## Mg2HgZn2Se5 (magnesium mercury zinc selenide) in #119
r²SCAN results
density: 5.06 g/cc
decomposition energy (negative if stable): 18 meV/atom
cohesive energy E_c: 2.91 eV atom⁻¹

## La3InO6 (lanthanum indium oxide) in #36
Boltzmann equation in r²SCAN results
fractional contribution of intermode tunnelling to κ_ph at room temperature from the phonon Boltzmann equation in r2SCAN: 12.19 %
ratio of maximum to minimum directional lattice thermal conductivity at room temperature from the Boltzmann transport equation with the r2SCAN functional: 1.47
lattice thermal conductivity along the least conductive direction at room temperature (BTE, r2SCAN): 2.63 W/m·K
mean fractional phonon linewidth at room temperature from r²SCAN Boltzmann transport calculations: 2.72 %
orientation-averaged phonon thermal conductivity at room temperature from r²SCAN Boltzmann transport calculations: 3.16 W/m·K

## Y3Ni2Ge3 (yttrium nickel germanide) in #63
r²SCAN results
E_form: -0.9 eV atom⁻¹

## Pd21Ge8 (palladium germanide) in #88
r²SCAN+rVV10 results
incompressibility: 180 GPa

## Sc4ZrN4 in C2/m
r²SCAN results
magnetic moment: 0.0 μB per atom

## Fe2Ba2OS2F2 in #139
Boltzmann equation in r²SCAN results
remark: without scattering by spins
ratio of maximum to minimum directional lattice thermal conductivity at room temperature from the Boltzmann transport equation with the r2SCAN functional: 1.93
lattice thermal conductivity along the least conductive direction at room temperature (BTE, r2SCAN): 2.01 W/m·K
directionally averaged lattice contribution to the thermal conductivity at room temperature (DFT, r2SCAN): 3.26 W/m·K

## NbPSe in #71
r²SCAN results
hyperbolic window width ΔE: 0.00 eV
C* value in CIELAB colour space: 4
L* colour parameter: 74
a*: -1
b*: -4
lowest plasma energy ħω_p over all polarisations: 2.21 eV

## Y2CuGe in Amm2
r²SCAN results
magnetic moment: 0.0 μB per atom